Computed values

We ran rev-vdW-DF2//r²SCAN+rVV10 on the reaction MoCp2H2 → MoH(C5H5)2* + H* (MoCp2H2 = bis(cyclopentadienyl)dihydridomolybdenum) on amorphous WO3 with 4.1 OH per nm² (a model of tungsten's native oxide) (1.46 nm² cell) (remark: r2SCAN+rVV10 missed its lab check on barriers; a higher saddle may lie on the way; an unconfirmed saddle; one patch of a glass that a learned potential made) and found that its transition-state energy relative to the adsorbed state is 1.35 eV and its TS energy relative to separated reactants is 0.13 eV.
When the etch step (*Si)SiHCl2 + HCl(g) → *SiH + SiHCl3(g) (HCl breaking the last Si-Si back bond) on Si(111), with one H on each top Si atom (1.15 nm² cell) is calculated with RPBE//r²SCAN+rVV10 (remark: r2SCAN+rVV10 missed its lab check on barriers), the ΔE‡ relative to the adsorbed reactants is 1.74 eV, the barrier height relative to the separated reactants is 1.78 eV, the activation energy of the reverse reaction starting from the adsorbed products is 2.56 eV and the overall Ea (max. rise from any state to a later one, incl. desorption) is 1.78 eV.
When the ligand transfer F* + AlCl(CH3)2 → CH3* + AlFCl(CH3), which hands CH3 to a top Hf atom (originally bonded to 6 F) on amorphous-state HfOF₂ (A = 1.39 nm² per surface cell) is calculated with HSE06-D3(BJ)//r²SCAN+rVV10 (remark: r2SCAN+rVV10 missed its lab check on barriers; a higher saddle may lie on the way; a lower path may exist; one site of one small amorphous model; the barrier may be largely the molecule's release from another site), the intrinsic barrier from the adsorbed state is 1.34 eV, the TS energy relative to separated reactants is -0.66 eV, the activation energy of the reverse reaction, measured from the adsorbed products is 1.40 eV and the overall activation barrier including product desorption (maximum energy increase from any state to a subsequent one) is 2.45 eV.
When the etch step (*O)2SiF2 + HBr(g) → (*O)SiBrF2 + *OH (HBr breaking the Si-O back bond) on OH-terminated α-quartz SiO₂(0001) (geminal silanols, 9.7 OH/nm²) (1.44 nm² slab model) is calculated with HSE06-D3(BJ)//r²SCAN+rVV10 with a ωB97M-V cluster correction (remark: r2SCAN+rVV10 missed its lab check on barriers), the ΔE‡ relative to the adsorbed reactants is 1.81 eV, the barrier height relative to the separated reactants is 1.30 eV and the energy barrier for the reverse reaction is 0.57 eV.
We ran RPBE//r²SCAN+rVV10 on the reaction N-H* + Hf(NMe2)4 → N-Hf(NMe2)3* + HNMe2 (first ligand exchange) on TiN(111), with a full layer of NH in the places of the next N (lateral cell area of 0.93 nm²) (remark: r2SCAN+rVV10 missed its lab check on barriers; crowded by its periodic images) and found that its forward reaction barrier from the adsorbed state is 1.86 eV, its transition state energy with respect to the isolated reactants is 2.65 eV and its reverse reaction barrier relative to the adsorbed product state is 0.07 eV.
We ran RPBE//r²SCAN+rVV10 on the ligand transfer F* + HBr → Br* + HF, which hands Br to a top Al atom (originally bonded to 3 O and 3 F) on fluorinated α-Al2O3(0001), with 15.3 F per nm² (1.37 nm² cell) (remark: r2SCAN+rVV10 missed its lab check on barriers; a lower path may exist) and found that its intrinsic barrier from the adsorbed state is 3.73 eV, its TS energy relative to separated reactants is 3.80 eV, its reverse activation barrier relative to an intermediate is 2.14 eV and its overall activation barrier including product desorption (maximum energy increase from any state to a subsequent one) is 3.80 eV.
When the reaction SiH2Cl* → SiH* + HCl(g) (elimination from an adsorbed fragment; the group's Cl leaves with one of its own H atoms) at the two atoms of one dimer (Ge-SiH2Cl and Ge-H) on otherwise H-saturated Si(001)(2×1) (lateral cell area of 2.36 nm²) is calculated with ωB97M-V//r²SCAN+rVV10 with a CCSD(T) cluster correction (remark: not checked against measurements), the barrier height with respect to the start of the path is 3.20 eV, the reverse reaction barrier relative to the adsorbed product state is 0.48 eV and the effective energy barrier including the desorption step (largest climb from any state to any later state) is 3.20 eV.
We ran ωB97M-V//r²SCAN+rVV10 on the ligand transfer F* + SiCl4 → Cl* + SiFCl3, which hands Cl to a top Al atom (originally bonded to 5 F) on amorphous AlF3 (1.39 nm² cell) (remark: r2SCAN+rVV10 missed its lab check on barriers; a higher saddle may lie on the way; one site of one small amorphous model; the barrier may be largely the molecule's release from another site) and found that its intrinsic barrier from the adsorbed state is 1.10 eV, its TS energy relative to separated reactants is 0.38 eV, its activation energy of the reverse reaction, measured from the adsorbed products is 1.05 eV and its overall activation barrier including product desorption (maximum energy increase from any state to a subsequent one) is 1.10 eV.
When the reaction In(CH3)3(g) + NH2* → NH(In(CH3)2)* + CH4(g) (exchange with a surface group; the two bonds swap partners) at a surface Al atom on otherwise clean (101̄0)-oriented AlN surface (H adsorbed on a neighbouring N atom, 1.23 nm² slab cell) is calculated with RPBE//r²SCAN+rVV10 (remark: not checked against measurements; the reference surface relaxed to a lower form; the surface rearranged as it relaxed), the forward reaction barrier from the adsorbed state is 1.67 eV and the transition state energy with respect to the isolated reactants is 0.77 eV.
When the reaction N-H* + SiMe(NMe2)3 → N-SiMe(NMe2)2* + HNMe2 (SiMe(NMe2)3 = tris(dimethylamino)(methyl)silane) on a-Si₃N₄ surface bearing 4.3 NH₂ groups and 4.3 NH groups per nm² (slab cell with a surface area of 1.16 nm²) is calculated with rev-vdW-DF2//r²SCAN+rVV10 (remark: r2SCAN+rVV10 missed its lab check on barriers; its edge-sharing tetrahedra may be unusually reactive; one patch of a glass that a learned potential made; the slab has a lower form), the transition-state energy relative to the adsorbed state is 1.48 eV and the TS energy relative to separated reactants is 0.78 eV.
When the reaction Si-O + H2O → Si-OH + H-O of one molecule with one Si-O bond in HfSiO₄ with an amorphous structure (average of 3 typical bonds) is calculated with rev-vdW-DF2 on r²SCAN+rVV10 geometries (remark: barely checked against measurements; a learned potential made the glass; probably about 0.2 eV too low, to judge by coupled cluster on molecules; the search is unsure in glasses with a metal; at some sites the attacked bond doesn't fully break; at some sites it includes the molecule's move from another atom, where it may react more easily), the barrier height from the molecule's lowest-energy configuration adjacent to the bond is 1.77 eV.
When the reaction Mg (adatom) + Ga (top layer) → Mg (top layer) + Ga (adatom) (an adatom's exchange into the top layer) on clean GaN (101̄0) (lateral cell area of 1.32 nm²) is calculated with rev-vdW-DF2//r²SCAN+rVV10 (remark: not checked against measurements), the E_act is 0.69 eV and the activation energy for the back reaction is 1.68 eV.
We ran r²SCAN+rVV10 on the etch step Cl2(g) → 2 Cl (each on 3 Ru) (Cl2 breaking its Cl-Cl bond) on Ru(0001) at zero adsorbate coverage (A = 1.01 nm² per surface cell) (remark: not checked against measurements; no saddle was found) and found that its reaction barrier with respect to the path's starting point is 0.00 eV.
We ran optB88-vdW//r²SCAN+rVV10 on the reaction O-H* + RuCp2 → O-Ru(C5H5)* + CpH (RuCp2 = bis(cyclopentadienyl)ruthenium) on OH-terminated amorphous HfO₂ (6.7 OH nm⁻²) (slab cell with a surface area of 1.19 nm²) (remark: r2SCAN+rVV10 missed its lab check on barriers; one patch of a glass that a learned potential made) and found that its transition-state energy relative to the adsorbed state is 1.97 eV and its TS energy relative to separated reactants is 0.84 eV.
We ran HSE06-D3(BJ)//r²SCAN+rVV10 on the ligand transfer F* + SiCl4 → Cl* + SiFCl3, which hands Cl to a top La atom (originally bonded to 9 F) on (0001) LaF₃ (A = 1.33 nm² per surface cell) (remark: r2SCAN+rVV10 missed its lab check on barriers; other bonds change too) and found that its intrinsic barrier from the adsorbed state is 0.36 eV, its TS energy relative to separated reactants is -0.40 eV, its activation energy of the reverse reaction, measured from the adsorbed products is 1.07 eV and its overall activation barrier including product desorption (maximum energy increase from any state to a subsequent one) is 0.73 eV.
When the reaction GeH4(g) + Cl* → GeH3* + HCl(g) (exchange with a surface group; the two bonds swap partners) at a surface Ge atom on chlorine-terminated Ge(110) surface (lateral cell area of 1.36 nm²) is calculated with HSE06-D3(BJ)//r²SCAN+rVV10 (remark: not checked against measurements; includes the strain of a crowded layer), the forward reaction barrier from the adsorbed state is 2.47 eV and the transition state energy with respect to the isolated reactants is 2.29 eV.